- rhombohedral Cu4Ge3O8 [R-3m], temperature: 600, bands: hse06, doping: 21: Boltzmann transport at a constant relaxation time (r2SCAN's bands fitted to HSE06's, with spin-orbit coupling) n-type PF_max (600 K, τ = 10 fs) 7.9 μW/(cm K²), maximum n-type power factor along the best axis at 600 K (τ = 10 fs) 9.8 μW/(cm K²), best-to-worst-axis S²σ ratio at 600 K, at the electron concentration that maximises the best-axis S²σ 1.4, thermopower at 600 K for hole doping of 10²¹ cm⁻³ within the constant scattering time approximation 212 μV/K, conductivity mass for p-type doping of 10²¹ cm⁻³ at 600 K 2.65 m_0, hole complexity factor at 600 K and p = 10²¹ cm⁻³ 2.8
- orthorhombic Ag3PSe4 [Pmn21], temperature: 600, bands: hse06, doping: 21: Boltzmann transport at a constant relaxation time (r2SCAN's bands fitted to HSE06's, with spin-orbit coupling) n-type PF_max (600 K, τ = 10 fs) 5.8 μW/(cm K²), maximum n-type power factor along the best axis at 600 K (τ = 10 fs) 21.2 μW/(cm K²), best-to-worst-axis S²σ ratio at 600 K, at the electron concentration that maximises the best-axis S²σ 3.9, thermopower at 600 K for hole doping of 10²¹ cm⁻³ within the constant scattering time approximation 113 μV/K, conductivity mass for p-type doping of 10²¹ cm⁻³ at 600 K 1.48 m_0, hole complexity factor at 600 K and p = 10²¹ cm⁻³ 1.7
- WTe2 [Pnma]: Boltzmann transport at a constant relaxation time (r2SCAN's bands fitted to HSE06's, with spin-orbit coupling) n-type PF_max (600 K, τ = 10 fs) 17.4 μW/(cm K²), maximum n-type power factor along the best axis at 600 K (τ = 10 fs) 41.4 μW/(cm K²), p-type power factor maximised over carrier concentration at 600 K for a 10 fs scattering time 14.0 μW/(cm K²), doping-optimized p-type power factor along the most favorable axis at 600 K for a 10 fs scattering time 28.7 μW/(cm K²), Seebeck coefficient S at 600 K and zero doping -43 μV/K, inertial (conductivity) effective mass at 600 K with 10²⁰ electrons/cm³ 0.37 m_0
- CSe2 [Cmce]: Boltzmann transport at a constant relaxation time (r2SCAN's bands fitted to HSE06's, with spin-orbit coupling) n-type PF_max (600 K, τ = 10 fs) 30.5 μW/(cm K²), maximum n-type power factor along the best axis at 600 K (τ = 10 fs) 70.9 μW/(cm K²), p-type power factor maximised over carrier concentration at 600 K for a 10 fs scattering time 22.4 μW/(cm K²), doping-optimized p-type power factor along the most favorable axis at 600 K for a 10 fs scattering time 35.1 μW/(cm K²), conductivity mass for n-type doping of 10²¹ cm⁻³ at 600 K 1.73 m_0, n-type Seebeck coefficient S (CRTA, n = 10²¹ cm⁻³, T = 600 K) -137 μV/K
- triclinic Li3ScTi4Co2Ni3Ge5 [P1]: Boltzmann transport at a constant relaxation time (r2SCAN's bands fitted to HSE06's, with spin-orbit coupling) n-type PF_max (600 K, τ = 10 fs) 19.3 μW/(cm K²), maximum n-type power factor along the best axis at 600 K (τ = 10 fs) 36.4 μW/(cm K²), p-type power factor maximised over carrier concentration at 600 K for a 10 fs scattering time 53.0 μW/(cm K²), doping-optimized p-type power factor along the most favorable axis at 600 K for a 10 fs scattering time 56.5 μW/(cm K²), conductivity mass for n-type doping of 10²¹ cm⁻³ at 600 K 2.07 m_0, n-type Seebeck coefficient S (CRTA, n = 10²¹ cm⁻³, T = 600 K) -119 μV/K
- hexagonal Na3P [P63/mmc], temperature: 600, bands: hse06, doping: 21: Boltzmann transport at a constant relaxation time (r2SCAN's bands fitted to HSE06's, with spin-orbit coupling) n-type PF_max (600 K, τ = 10 fs) 3.9 μW/(cm K²), maximum n-type power factor along the best axis at 600 K (τ = 10 fs) 4.5 μW/(cm K²), best-to-worst-axis S²σ ratio at 600 K, at the electron concentration that maximises the best-axis S²σ 1.2, thermopower at 600 K for hole doping of 10²¹ cm⁻³ within the constant scattering time approximation 183 μV/K, conductivity mass for p-type doping of 10²¹ cm⁻³ at 600 K 2.06 m_0, hole complexity factor at 600 K and p = 10²¹ cm⁻³ 2.8